Task: estimate the DD-RSH-CAM result for Bi on Mo's site in 2H-MoTe2 (space group P63/mmc).
Answer: nearest-neighbour distance dNN of Bi (neighbour: Te), charge -2 2.94 Å and off-centre displacement of the Bi atom at charge -2 0.35 Å